Relaxed structures from a DFT study of these cases:
- an O vacancy with added H near the interface of Si4O5N2 on Si(001)
- an O vacancy near the interface of Si4O5N2 on Si(001)

They can include metastable forms and reference structures, such as a clean host or a free molecule. Learned potentials proposed many of the starting structures, and made any amorphous part.

A periodic cell (H7N22O53Si154, charge -3), relaxed in r2SCAN:
236
Lattice="11.5491 0 0 0 11.5491 0 -0.5436 -0.5228 28.8671" pbc="T T T"
O 10.959 7.456 0.165
O 0.438 11.385 0.262
O 3.327 11.365 0.284
Si 10.347 11.465 0.501
Si 2.215 3.64 0.631
Si 9.344 3.94 0.629
O 5.184 6.09 0.578
Si 4.606 7.603 0.615
Si 4.969 11.318 0.612
Si 5.239 3.364 0.866
Si 9.51 7.543 1.014
Si 2.308 7.644 0.996
Si 1.877 11.4 1.099
Si 9.582 1.839 1.79
O 5.611 8.152 1.77
Si 5.498 5.319 2.044
Si 1.796 5.585 2.005
Si 9.565 9.658 1.978
Si 5.502 1.507 2.123
Si 1.845 1.886 2.188
Si 9.386 5.612 2.255
Si 5.562 9.726 2.268
Si 1.837 9.472 2.363
Si 7.601 1.765 3.237
Si 11.369 1.883 3.388
Si 11.415 5.608 3.428
Si 7.396 5.672 3.432
Si 7.628 9.698 3.392
Si 3.651 5.601 3.488
Si 11.359 9.488 3.511
Si 3.697 1.762 3.6
Si 3.71 9.593 3.717
Si 7.488 3.685 4.723
Si 7.501 7.658 4.727
Si 11.374 -0.075 4.781
Si 7.591 -0.021 4.814
Si 11.376 3.727 4.839
Si 11.357 7.532 4.822
Si 3.693 3.715 4.896
Si 3.694 7.543 4.871
Si 3.646 -0.073 5.028
Si 9.408 3.708 6.149
Si 9.408 7.544 6.148
Si 5.656 -0.111 6.208
Si 9.48 -0.102 6.188
Si 1.738 3.692 6.221
Si 5.634 3.69 6.205
Si 1.734 7.547 6.189
Si 5.633 7.569 6.186
Si 1.675 11.434 6.244
Si 5.626 5.63 7.541
Si 9.413 5.628 7.53
Si 1.703 9.476 7.534
Si 5.6 9.493 7.542
Si 9.433 9.484 7.507
Si 1.714 1.782 7.592
Si 5.611 1.774 7.576
Si 9.444 1.797 7.556
Si 1.73 5.628 7.564
Si 3.661 1.728 8.904
Si 7.52 1.742 8.927
Si 11.351 1.759 8.944
Si 3.676 5.619 8.91
Si 7.516 5.613 8.934
Si 11.342 5.61 8.919
Si 3.635 9.473 8.873
Si 7.52 9.475 8.903
Si 11.343 9.469 8.9
Si 3.656 3.648 10.237
Si 7.495 -0.183 10.315
Si 11.35 -0.183 10.308
Si -0.189 3.669 10.286
Si 7.496 3.657 10.263
Si 3.633 7.568 10.26
Si 7.505 7.558 10.274
Si 11.353 7.562 10.268
Si 3.632 11.353 10.28
Si 1.754 3.604 11.62
Si 5.559 3.633 11.602
Si 9.414 3.596 11.6
Si 1.721 7.515 11.649
Si 5.556 7.612 11.606
Si 9.437 7.566 11.617
Si 5.532 -0.21 11.653
Si 9.429 -0.2 11.674
Si 1.735 11.326 11.681
Si 5.484 5.629 12.825
Si 9.451 5.565 12.824
Si 1.726 5.529 12.944
Si 1.723 1.7 13.045
Si 5.51 1.708 12.996
Si 9.412 1.709 13.045
Si 1.763 9.407 13.079
Si 9.413 9.444 13.072
Si 5.574 9.471 13.109
Si 7.464 5.684 14.005
Si -0.241 5.355 14.231
Si 7.427 1.655 14.347
Si 3.65 5.604 14.311
Si -0.205 1.627 14.422
Si 3.634 1.736 14.443
Si -0.194 9.343 14.409
Si 3.667 9.393 14.538
Si 7.513 9.556 14.514
Si 7.281 3.775 15.263
Si -0.183 7.266 15.521
Si 7.439 7.446 15.543
Si 3.554 3.729 15.746
Si 3.673 -0.172 15.838
Si 11.249 3.519 15.816
Si -0.208 11.247 15.806
Si 3.665 7.396 15.884
Si 7.564 -0.067 16.029
Si 9.017 3.709 16.727
Si 9.381 6.902 16.676
Si 5.576 4.353 16.775
Si 5.715 6.696 16.936
Si 1.614 6.787 16.95
Si 1.696 0.065 17.089
H 1.669 1.562 17.103
Si 1.643 4.273 17.078
Si 5.528 -0.124 17.317
Si 9.618 -0.092 17.422
N 9.227 5.268 17.398
O 8.236 2.614 17.755
O 5.313 10.03 18.221
O 5.999 3.857 18.323
N 9.599 7.505 18.272
O 1.31 7.748 18.25
O 9.295 10.121 18.276
N 5.596 1.244 18.464
O 6.223 6.822 18.501
O 10.182 0.973 18.564
Si 6.844 2.501 18.606
O 1.897 3.567 18.554
Si 9.633 5.924 18.909
Si 9.264 8.832 19.242
Si 1.766 -0.234 19.45
O 11.075 5.404 19.453
O 3.398 8.546 19.549
Si 4.378 9.84 19.566
N 3.506 -0.213 19.668
Si 1.77 8.287 19.711
Si 4.478 1.21 19.825
Si 7.086 6.979 19.867
N 7.685 8.604 19.909
N 0.986 1.329 20
Si 1.833 2.891 20.037
Si 10.812 1.08 20.091
O 7.359 2.286 20.119
N 8.456 5.862 20.136
N 1.144 9.842 20.134
O 10.291 8.774 20.464
N 3.418 2.428 20.587
O 1.392 6.954 20.67
O 7.507 -0.342 20.753
Si 0.42 5.618 20.8
O 5.371 9.641 20.833
O 10.546 -0.261 20.905
O 10.122 2.311 20.926
H 6.118 6.755 20.943
O 1.234 4.167 20.961
Si 6.988 9.691 21.003
Si 7.025 1.138 21.236
N 5.344 1.115 21.37
Si -0.284 9.808 21.388
Si 9.026 5.588 21.735
N 10.757 5.833 22.042
Si 3.879 1.605 22.112
O 8.689 4.08 22.237
H 2.936 0.495 22.252
Si 9.27 2.569 22.289
O 7.973 1.591 22.473
O 7.37 9.238 22.53
O 8.107 6.63 22.581
H 0.945 -0.143 22.961
Si 7.278 7.815 23.291
O 5.687 7.444 23.358
O 4.004 2.171 23.647
O 10.219 2.34 23.584
Si 11.007 6.16 23.72
H 1.266 4.664 23.8
O 10.894 7.725 24.147
N 0.908 5.454 24.32
O 3.298 8.17 24.28
Si 1.155 -0.309 24.392
H 7.157 4.428 24.392
O 9.683 5.553 24.463
O 2.703 0.07 24.7
Si 4.76 7.577 24.674
N 7.882 7.816 24.898
Si 3.743 1.252 25.001
N 0.939 9.639 25.008
O 0.193 0.778 25.131
Si 10.492 1.796 25.081
N 7.177 5.028 25.204
Si 8.454 6.165 25.323
Si 10.983 8.878 25.281
O 4.666 6.107 25.395
Si 2.244 8.635 25.444
O 9.841 10.025 25.36
O 5.115 0.543 25.462
O 9.206 1.017 25.677
N 5.424 8.704 25.79
O 10.804 3.062 26.021
Si 1.399 5.671 25.964
Si 7.104 8.91 26.009
N 7.324 10.629 26.022
O 1.808 7.222 26.108
O 3.122 2.174 26.161
Si 5.808 5.238 26.198
Si 8.955 11.072 26.242
O 2.568 4.672 26.477
O 3.001 9.469 26.592
Si 6.032 0.024 26.705
O 10.939 8.122 26.728
N 5.183 3.78 26.849
N 8.951 6.293 26.939
N 0.065 5.434 27.03
Si 3.479 3.467 27.081
Si 4.485 9.185 27.136
O 6.596 1.364 27.429
Si -0.38 3.812 27.396
O 6.365 6.142 27.432
Si 10.53 6.708 27.424
O 7.496 8.481 27.533
O 9.277 11.01 27.828
N 5.13 10.616 27.859
Si 6.155 2.843 27.988
Si 7.699 6.907 27.951
O 0.798 2.972 28.111
O 4.377 7.955 28.166
O 7.529 3.553 28.461
O 10.008 3.804 28.489
H 1.269 7.382 28.5
N 3.24 3.096 28.763

A periodic cell (H7N22O53Si154, charge -2, net moment 1 μB), relaxed in r2SCAN:
236
Lattice="11.5491 0 0 0 11.5491 0 -0.5436 -0.5228 28.8671" pbc="T T T"
O 10.947 7.454 0.163
O 0.437 11.376 0.266
O 3.327 11.356 0.29
Si 10.346 11.456 0.503
Si 2.214 3.626 0.637
Si 9.337 3.93 0.63
O 5.175 6.083 0.577
Si 4.595 7.595 0.62
Si 4.968 11.312 0.624
Si 5.236 3.356 0.865
Si 9.503 7.534 1.025
Si 2.3 7.636 1.006
Si 1.876 11.39 1.105
Si 9.579 1.83 1.793
O 5.611 8.146 1.765
Si 5.494 5.313 2.043
Si 1.793 5.573 2.01
Si 9.563 9.651 1.983
Si 5.502 1.504 2.129
Si 1.845 1.875 2.195
Si 9.384 5.6 2.259
Si 5.561 9.716 2.274
Si 1.835 9.464 2.371
Si 7.601 1.757 3.244
Si 11.367 1.877 3.392
Si 11.414 5.598 3.432
Si 7.393 5.664 3.433
Si 7.626 9.692 3.398
Si 3.651 5.594 3.492
Si 11.357 9.482 3.516
Si 3.697 1.756 3.607
Si 3.709 9.585 3.722
Si 7.49 3.679 4.725
Si 7.5 7.65 4.728
Si 11.373 -0.08 4.784
Si 7.59 -0.028 4.818
Si 11.376 3.72 4.844
Si 11.357 7.525 4.824
Si 3.694 3.71 4.9
Si 3.695 7.536 4.873
Si 3.647 -0.08 5.031
Si 9.408 7.538 6.148
Si 9.481 -0.105 6.19
Si 1.739 3.687 6.224
Si 5.636 3.684 6.207
Si 9.409 3.705 6.151
Si 1.734 7.542 6.191
Si 5.633 7.564 6.188
Si 1.676 11.431 6.246
Si 5.656 11.434 6.212
Si 5.63 5.626 7.543
Si 9.415 5.625 7.532
Si 1.705 9.472 7.534
Si 5.603 9.489 7.543
Si 9.436 9.48 7.507
Si 1.716 1.779 7.595
Si 5.612 1.77 7.579
Si 9.446 1.794 7.557
Si 1.732 5.624 7.566
Si 3.664 1.727 8.906
Si 7.523 1.74 8.928
Si 11.353 1.758 8.944
Si 3.68 5.616 8.911
Si 7.519 5.611 8.937
Si 11.344 5.609 8.92
Si 3.638 9.472 8.873
Si 7.523 9.473 8.902
Si 11.346 9.467 8.9
Si 3.66 3.647 10.241
Si 7.5 -0.185 10.314
Si 11.353 -0.183 10.307
Si -0.186 3.668 10.287
Si 7.5 3.654 10.264
Si -0.192 7.561 10.267
Si 3.638 7.567 10.259
Si 7.51 7.558 10.272
Si 3.636 11.353 10.279
Si 1.756 3.605 11.62
Si 5.565 3.633 11.604
Si 9.417 3.597 11.601
Si 1.726 7.515 11.646
Si 5.562 7.612 11.603
Si 9.441 7.567 11.615
Si 5.537 -0.21 11.65
Si 9.432 -0.199 11.673
Si 1.738 11.329 11.678
Si 5.495 5.632 12.823
Si 9.455 5.567 12.823
Si 1.731 5.531 12.942
Si 1.727 1.7 13.046
Si 5.518 1.706 12.995
Si 9.415 1.709 13.044
Si 1.769 9.409 13.073
Si 9.416 9.445 13.07
Si 5.581 9.473 13.105
Si 7.473 5.688 14.011
Si -0.236 5.36 14.228
Si 3.659 5.603 14.305
Si -0.204 1.636 14.423
Si 3.642 1.741 14.438
Si 7.435 1.658 14.35
Si -0.189 9.345 14.403
Si 3.673 9.393 14.529
Si 7.519 9.553 14.515
Si 7.286 3.778 15.266
Si -0.179 7.273 15.517
Si 7.447 7.45 15.553
Si 3.567 3.73 15.743
Si 3.692 -0.172 15.827
Si -0.293 3.53 15.815
Si -0.219 11.248 15.803
Si 3.676 7.399 15.872
Si 7.568 -0.072 16.028
Si 9.026 3.72 16.723
Si 9.393 6.915 16.681
Si 5.585 4.354 16.778
Si 5.718 6.693 16.933
Si 1.628 6.784 16.92
Si 1.703 0.08 17.051
H 1.676 1.575 17.115
Si 1.655 4.285 17.06
Si 5.539 -0.118 17.315
Si 9.615 -0.088 17.426
N 9.228 5.281 17.403
O 8.258 2.623 17.766
O 1.331 7.749 18.237
O 5.323 10.043 18.238
O 6.012 3.863 18.331
N 9.623 7.514 18.295
O 9.327 10.146 18.341
N 5.608 1.251 18.465
O 6.208 6.828 18.509
O 10.19 0.975 18.583
Si 6.86 2.509 18.605
O 1.912 3.598 18.552
Si 9.629 5.92 18.913
Si 9.219 8.824 19.243
Si 1.797 -0.17 19.395
O 11.074 5.406 19.459
O 3.401 8.572 19.576
Si 4.393 9.862 19.576
N 3.511 -0.194 19.675
Si 1.796 8.262 19.686
Si 4.496 1.232 19.822
Si 7.065 6.963 19.876
N 7.665 8.595 19.926
N 1.003 1.363 19.991
Si 1.863 2.931 20.031
Si 10.832 1.155 20.077
O 7.374 2.281 20.12
N 8.451 5.864 20.14
N 1.148 9.857 20.085
O 10.237 8.806 20.522
N 3.437 2.45 20.584
O 1.369 6.987 20.68
O 7.521 -0.346 20.768
Si 0.412 5.623 20.805
O 10.585 -0.193 20.948
O 10.13 2.346 20.935
O 5.366 9.658 20.855
O 1.253 4.193 20.967
H 6.103 6.738 20.956
Si 6.982 9.693 21.025
Si -0.259 9.895 21.107
Si 7.031 1.139 21.238
N 5.35 1.117 21.369
Si 9.017 5.598 21.741
N 10.751 5.848 22.04
Si 3.886 1.618 22.111
H 2.918 0.524 22.23
Si 9.265 2.587 22.301
O 8.68 4.093 22.253
O 7.983 1.592 22.472
O 7.378 9.241 22.545
O 8.103 6.644 22.582
H 0.864 -0.32 22.956
Si 7.271 7.817 23.309
O 5.68 7.455 23.364
O 4.015 2.165 23.647
O 10.22 2.348 23.583
Si 11 6.196 23.716
H 1.286 4.739 23.782
O 10.877 7.793 24.052
N 0.902 5.502 24.323
O 3.283 8.157 24.293
Si 1.143 -0.345 24.4
H 7.139 4.438 24.376
O 9.692 5.596 24.479
O 2.685 0.072 24.634
Si 4.752 7.571 24.684
N 7.879 7.814 24.912
Si 3.735 1.238 24.994
N 0.93 9.614 25.025
O 0.191 0.771 25.085
Si 10.49 1.793 25.078
N 7.168 5.024 25.198
Si 8.439 6.161 25.339
Si 10.963 8.865 25.279
O 9.842 10.029 25.344
O 4.657 6.095 25.387
O 5.091 0.506 25.461
Si 2.243 8.619 25.471
O 9.207 1.008 25.668
N 5.415 8.696 25.8
O 10.815 3.047 26.02
Si 1.393 5.666 25.979
Si 7.094 8.902 26.026
N 7.32 10.62 26.026
O 3.11 2.15 26.157
Si 5.796 5.226 26.196
O 1.814 7.215 26.15
Si 8.948 11.067 26.243
O 2.555 4.647 26.46
O 3 9.486 26.591
Si 6.023 0.013 26.708
O 10.91 8.067 26.686
N 5.173 3.765 26.84
N 0.058 5.414 27.036
N 8.928 6.266 26.955
Si 3.469 3.448 27.078
Si 4.478 9.183 27.148
O 6.588 1.36 27.412
Si -0.38 3.791 27.405
O 6.347 6.135 27.429
Si 10.509 6.672 27.431
O 7.489 8.467 27.545
O 9.286 10.997 27.823
N 5.131 10.609 27.869
Si 6.148 2.836 27.985
Si 7.679 6.891 27.968
O 0.796 2.95 28.117
O 4.354 7.947 28.166
O 7.523 3.544 28.458
O 10.001 3.786 28.486
H 1.255 7.373 28.512
N 3.236 3.082 28.76

A periodic cell (H7N22O53Si154, charge -1), relaxed in r2SCAN:
236
Lattice="11.5491 0 0 0 11.5491 0 -0.5436 -0.5228 28.8671" pbc="T T T"
O 10.961 7.376 0.164
O 3.333 11.348 0.322
O 0.42 11.373 0.329
Si 10.327 11.45 0.514
Si 9.355 3.907 0.611
O 5.194 6.072 0.598
Si 4.614 7.584 0.636
Si 4.978 11.296 0.615
Si 2.222 3.617 0.651
Si 5.242 3.342 0.869
Si 9.516 7.502 1.002
Si 2.309 7.627 0.994
Si 1.879 11.383 1.127
Si 9.583 1.825 1.815
O 5.585 8.117 1.831
Si 1.81 5.572 2.018
Si 9.573 9.618 1.974
Si 5.505 1.49 2.14
Si 5.506 5.298 2.055
Si 1.856 1.867 2.218
Si 9.41 5.579 2.25
Si 5.559 9.706 2.285
Si 1.843 9.447 2.373
Si 7.603 1.745 3.266
Si 11.373 1.878 3.409
Si 7.417 5.644 3.432
Si 11.429 5.593 3.44
Si 7.634 9.679 3.397
Si 3.664 5.591 3.504
Si 11.362 9.476 3.514
Si 3.707 1.748 3.627
Si 3.709 9.586 3.735
Si 7.505 3.672 4.733
Si 7.507 7.638 4.717
Si 11.374 -0.085 4.782
Si 7.591 -0.044 4.822
Si 11.366 7.523 4.821
Si 3.705 3.708 4.91
Si 11.388 3.721 4.856
Si 3.705 7.535 4.876
Si 3.643 -0.083 5.045
Si 9.413 7.543 6.142
Si 9.484 -0.101 6.192
Si 1.75 3.689 6.234
Si 5.647 3.679 6.211
Si 9.42 3.706 6.161
Si 1.741 7.544 6.19
Si 5.643 7.563 6.187
Si 5.658 11.432 6.216
Si 1.671 -0.111 6.252
Si 5.642 5.628 7.55
Si 9.413 5.631 7.539
Si 1.702 9.478 7.537
Si 9.438 9.482 7.513
Si 1.716 1.781 7.607
Si 5.619 1.768 7.587
Si 9.449 1.794 7.569
Si 1.738 5.631 7.574
Si 5.608 9.485 7.55
Si 3.668 1.736 8.911
Si 7.526 1.747 8.939
Si 3.687 5.623 8.909
Si 7.523 5.619 8.947
Si 11.345 5.622 8.923
Si 3.638 9.483 8.868
Si 7.526 9.48 8.909
Si 11.348 9.475 8.905
Si 11.356 1.768 8.956
Si 3.661 3.659 10.242
Si -0.194 -0.177 10.311
Si 3.637 -0.186 10.278
Si 7.502 -0.175 10.319
Si -0.194 3.681 10.289
Si 7.5 3.666 10.27
Si -0.194 7.572 10.271
Si 3.639 7.58 10.25
Si 7.51 7.568 10.279
Si 1.753 3.627 11.622
Si 9.414 3.615 11.608
Si 5.563 3.652 11.611
Si 5.556 7.632 11.608
Si 9.439 7.581 11.627
Si 1.741 -0.204 11.684
Si 5.536 -0.192 11.657
Si 9.433 -0.184 11.68
Si 1.725 7.532 11.652
Si 9.449 5.581 12.833
Si 5.487 5.653 12.83
Si 1.719 1.722 13.047
Si 5.516 1.727 13.002
Si 9.413 1.729 13.049
Si 1.724 5.548 12.95
Si 1.768 9.426 13.083
Si 5.576 9.491 13.112
Si 9.416 9.463 13.077
Si 7.466 5.717 14.012
Si -0.244 5.377 14.234
Si 3.65 5.629 14.307
Si -0.208 1.653 14.425
Si 7.431 1.678 14.353
Si 3.634 1.76 14.438
Si -0.189 9.37 14.406
Si 3.672 9.418 14.536
Si 7.514 9.588 14.512
Si 7.28 3.804 15.264
Si -0.177 7.294 15.515
Si 7.45 7.484 15.548
Si 3.552 3.756 15.739
Si -0.209 -0.278 15.804
Si 3.673 -0.145 15.832
Si 11.241 3.544 15.824
Si 3.67 7.421 15.879
Si 7.562 -0.039 16.039
Si 9.009 3.755 16.738
Si 9.395 6.96 16.695
Si 5.57 4.385 16.773
Si 5.719 6.735 16.936
Si 1.617 6.817 16.948
Si 1.696 0.102 17.076
H 1.676 1.602 17.055
Si 1.644 4.298 17.079
Si 5.52 -0.093 17.323
Si 9.621 -0.068 17.435
N 9.231 5.321 17.389
O 8.222 2.662 17.757
O 1.306 7.78 18.236
O 5.3 10.056 18.209
O 5.982 3.893 18.316
N 9.631 7.555 18.29
O 9.311 10.154 18.298
O 10.18 1.027 18.54
N 5.58 1.28 18.453
O 1.909 3.599 18.546
O 6.224 6.866 18.493
Si 6.827 2.536 18.608
Si 9.641 5.964 18.91
Si 9.284 8.873 19.285
Si 1.756 -0.189 19.438
O 11.079 5.426 19.438
O 3.382 8.577 19.537
N 3.494 -0.183 19.648
Si 4.366 9.867 19.561
Si 1.755 8.324 19.702
Si 4.463 1.238 19.823
Si 7.085 7.017 19.866
N 7.693 8.635 19.919
N 0.974 1.373 19.979
Si 1.831 2.926 20.035
Si 10.798 1.141 20.078
O 7.328 2.309 20.12
N 8.454 5.901 20.119
N 1.126 9.885 20.098
O 10.292 8.837 20.529
N 3.406 2.449 20.589
O 1.372 6.995 20.659
O 7.493 -0.318 20.755
Si 0.416 5.646 20.792
O 5.362 9.659 20.821
O 10.526 -0.203 20.883
O 10.093 2.366 20.905
H 6.112 6.783 20.935
O 1.237 4.202 20.951
Si 6.977 9.716 21.011
Si 6.995 1.155 21.237
N 5.315 1.114 21.367
Si -0.251 9.912 21.397
Si 9.016 5.623 21.719
N 10.749 5.845 22.03
Si 3.844 1.599 22.112
O 8.626 4.126 22.199
H 2.865 0.515 22.256
Si 9.218 2.623 22.258
O 7.942 1.625 22.464
O 7.344 9.263 22.543
O 8.116 6.672 22.571
Si 7.276 7.835 23.295
O 5.692 7.438 23.372
O 10.134 2.458 23.574
O 4.005 2.142 23.654
Si 11.01 6.165 23.707
H 1.242 4.642 23.784
O 10.933 7.739 24.117
N 0.903 5.438 24.308
O 3.29 8.128 24.307
H 7.119 4.45 24.354
O 9.689 5.568 24.462
O 2.663 0.073 24.706
O 0.122 0.694 24.692
Si 4.762 7.553 24.683
N 7.893 7.81 24.903
Si 3.75 1.224 24.999
Si 10.497 1.758 24.972
N 0.945 9.596 25.135
N 7.167 5.013 25.192
Si 8.444 6.149 25.315
Si 10.984 8.839 25.305
Si 1.227 -0.271 25.389
O 4.657 6.084 25.404
O 9.853 9.99 25.421
O 5.12 0.505 25.459
Si 2.244 8.562 25.482
O 9.242 0.993 25.659
N 5.436 8.678 25.806
O 10.956 2.923 25.991
Si 1.388 5.612 25.956
Si 7.118 8.892 26.02
N 7.334 10.612 26.042
O 3.148 2.124 26.192
Si 5.803 5.218 26.194
O 1.82 7.151 26.152
Si 8.962 11.065 26.249
O 2.553 4.609 26.473
O 3.014 9.414 26.622
Si 6.038 0.008 26.705
O 10.912 8.028 26.721
H 1.229 0.058 26.821
N 5.182 3.76 26.86
N 8.927 6.231 26.943
N 0.052 5.35 27.021
Si 3.482 3.434 27.088
Si 4.508 9.159 27.151
O 6.599 1.349 27.434
Si -0.362 3.719 27.365
O 6.348 6.117 27.44
Si 10.513 6.62 27.417
O 7.508 8.452 27.545
O 9.276 11.037 27.846
Si 7.689 6.871 27.946
N 5.135 10.604 27.871
Si 6.15 2.825 27.987
O 0.79 2.914 28.163
O 4.418 7.954 28.215
O 9.974 3.688 28.406
O 7.497 3.544 28.516
H 1.257 7.354 28.503
N 3.24 3.078 28.783

A periodic cell (H7N22O53Si154, net moment 1 μB), relaxed in r2SCAN:
236
Lattice="11.5491 0 0 0 11.5491 0 -0.5436 -0.5228 28.8671" pbc="T T T"
O 10.946 7.403 0.175
O 0.442 11.377 0.261
O 3.319 11.352 0.282
Si 10.348 11.452 0.519
Si 9.336 3.909 0.637
O 5.168 6.068 0.578
Si 4.588 7.58 0.626
Si 4.96 11.304 0.633
Si 2.217 3.607 0.662
Si 5.241 3.342 0.881
Si 9.501 7.513 1.037
Si 2.294 7.623 1.018
Si 1.875 11.381 1.118
Si 9.58 1.82 1.812
O 5.614 8.136 1.758
Si 5.494 5.306 2.049
Si 1.795 5.561 2.023
Si 9.569 9.636 1.985
Si 5.503 1.491 2.143
Si 1.847 1.861 2.218
Si 9.39 5.581 2.268
Si 5.56 9.704 2.277
Si 1.834 9.455 2.379
Si 7.601 1.745 3.261
Si 11.368 1.873 3.41
Si 11.418 5.589 3.445
Si 7.396 5.652 3.438
Si 7.627 9.684 3.4
Si 3.655 5.586 3.501
Si 11.358 9.478 3.524
Si 3.702 1.747 3.625
Si 3.711 9.577 3.728
Si 7.493 3.673 4.734
Si 7.502 7.643 4.726
Si 11.373 -0.085 4.791
Si 7.59 -0.04 4.826
Si 11.361 7.52 4.828
Si 3.7 3.706 4.911
Si 11.38 3.717 4.858
Si 3.698 7.53 4.878
Si 3.649 -0.09 5.04
Si 9.409 7.54 6.148
Si 9.482 -0.104 6.197
Si 1.745 3.687 6.233
Si 5.641 3.682 6.215
Si 9.412 3.705 6.16
Si 1.737 7.542 6.194
Si 5.637 7.564 6.191
Si 5.658 11.432 6.219
Si 1.677 11.432 6.251
Si 5.636 5.628 7.549
Si 9.415 5.628 7.538
Si 1.705 9.474 7.537
Si 5.607 9.486 7.55
Si 9.438 9.48 7.512
Si 1.719 1.779 7.603
Si 5.616 1.769 7.586
Si 9.448 1.794 7.565
Si 1.736 5.627 7.573
Si 3.668 1.735 8.911
Si 7.526 1.746 8.934
Si 11.357 1.765 8.949
Si 3.685 5.623 8.912
Si 7.523 5.618 8.942
Si 11.346 5.618 8.923
Si 3.639 9.48 8.872
Si 7.527 9.478 8.906
Si 11.349 9.473 8.903
Si 3.665 3.657 10.243
Si -0.192 -0.177 10.307
Si 7.504 -0.177 10.314
Si -0.186 3.677 10.287
Si 7.503 3.663 10.266
Si -0.19 7.57 10.269
Si 3.642 7.577 10.255
Si 7.514 7.566 10.275
Si 3.64 11.361 10.278
Si 1.758 3.622 11.621
Si 5.571 3.65 11.607
Si 9.419 3.612 11.603
Si 1.729 7.53 11.649
Si 5.564 7.628 11.604
Si 9.444 7.579 11.62
Si 1.743 -0.206 11.678
Si 5.542 -0.194 11.65
Si 9.436 -0.185 11.673
Si 9.456 5.58 12.826
Si 5.501 5.651 12.826
Si 1.734 5.547 12.944
Si 1.727 1.717 13.043
Si 5.525 1.723 12.995
Si 9.418 1.725 13.042
Si 1.774 9.427 13.075
Si 5.586 9.489 13.103
Si 9.421 9.461 13.068
Si 7.477 5.713 14.014
Si -0.235 5.38 14.226
Si 7.441 1.68 14.349
Si 3.664 5.624 14.299
Si -0.203 1.658 14.42
Si 3.645 1.763 14.43
Si -0.185 9.368 14.397
Si 3.681 9.414 14.524
Si 7.524 9.577 14.508
Si 7.291 3.8 15.266
Si -0.172 7.298 15.509
Si 7.457 7.48 15.555
Si 3.573 3.753 15.735
Si -0.215 -0.28 15.799
Si 3.701 -0.149 15.818
Si -0.293 3.55 15.815
Si 3.686 7.422 15.864
Si 7.572 -0.047 16.027
Si 9.029 3.754 16.726
Si 9.407 6.956 16.688
Si 5.586 4.379 16.777
Si 5.723 6.723 16.932
Si 1.636 6.812 16.91
Si 1.712 0.117 17.031
H 1.692 1.614 17.081
Si 1.663 4.31 17.051
Si 5.544 -0.092 17.312
Si 9.618 -0.068 17.424
N 9.235 5.319 17.398
O 8.265 2.66 17.774
O 1.336 7.771 18.229
O 5.325 10.069 18.235
O 6.01 3.892 18.331
N 9.645 7.55 18.306
O 9.329 10.176 18.353
N 5.613 1.279 18.46
O 1.933 3.641 18.547
O 6.21 6.857 18.508
O 10.195 1.004 18.573
Si 6.863 2.54 18.605
Si 9.639 5.95 18.909
Si 9.227 8.855 19.257
Si 1.801 -0.128 19.367
O 11.082 5.429 19.454
O 3.397 8.605 19.573
Si 4.393 9.889 19.572
N 3.511 -0.165 19.67
Si 1.793 8.3 19.672
Si 4.499 1.256 19.812
Si 7.066 6.987 19.873
N 7.673 8.616 19.936
N 1.01 1.41 19.972
Si 1.873 2.973 20.022
Si 10.839 1.21 20.058
O 7.364 2.303 20.124
N 8.457 5.892 20.133
N 1.144 9.901 20.058
N 3.442 2.478 20.583
O 10.233 8.875 20.553
O 1.354 7.037 20.682
O 7.523 -0.329 20.777
Si 0.42 5.656 20.795
O 10.126 2.4 20.913
O 5.364 9.681 20.854
O 10.615 -0.116 20.971
O 1.273 4.234 20.964
H 6.111 6.754 20.958
Si 6.979 9.712 21.029
Si -0.25 9.97 21.066
Si 7.023 1.155 21.235
N 5.34 1.125 21.371
Si 9.021 5.625 21.728
N 10.758 5.862 22.037
Si 3.878 1.64 22.093
H 2.877 0.569 22.244
O 8.663 4.129 22.248
Si 9.242 2.625 22.265
O 7.977 1.618 22.466
H 0.078 9.714 22.474
O 8.128 6.671 22.587
O 7.365 9.261 22.556
Si 7.281 7.832 23.309
O 5.694 7.442 23.369
O 4.02 2.172 23.646
O 10.195 2.39 23.561
H 1.409 4.854 23.717
Si 11.007 6.176 23.712
O 10.917 7.787 24.063
H 7.113 4.472 24.339
N 0.899 5.474 24.331
O 3.277 8.104 24.301
O 9.704 5.601 24.494
O 2.699 0.082 24.64
Si 4.768 7.538 24.685
Si 1.233 -0.377 24.913
O 0.148 0.735 24.892
N 7.893 7.816 24.916
Si 3.795 1.278 24.997
Si 10.438 1.811 25.03
N 0.933 9.569 25.094
N 7.167 5.013 25.192
Si 8.435 6.152 25.342
Si 10.915 8.813 25.312
O 4.655 6.067 25.388
O 9.866 10.029 25.379
O 5.109 0.49 25.452
Si 2.275 8.525 25.506
O 9.211 0.985 25.645
N 5.41 8.678 25.801
O 10.887 2.969 26.02
Si 1.382 5.61 25.986
Si 7.091 8.882 26.036
N 7.32 10.601 26.036
O 3.11 2.113 26.176
Si 5.798 5.202 26.199
O 1.818 7.158 26.195
Si 8.937 11.057 26.262
O 2.551 4.601 26.459
O 2.999 9.473 26.579
Si 6.029 -0.002 26.721
O 10.908 8.024 26.709
N 5.172 3.737 26.84
N 0.044 5.364 27.031
N 8.916 6.243 26.962
Si 3.474 3.426 27.103
Si 4.487 9.167 27.158
O 6.594 1.346 27.414
Si -0.37 3.74 27.415
O 6.34 6.113 27.432
Si 10.497 6.619 27.449
O 7.478 8.446 27.555
O 9.291 11.017 27.831
N 5.122 10.6 27.867
Si 6.148 2.819 28
Si 7.67 6.867 27.982
O 0.802 2.91 28.138
O 4.333 7.93 28.162
O 7.516 3.534 28.474
O 9.984 3.727 28.458
H 1.243 7.352 28.525
N 3.237 3.061 28.776
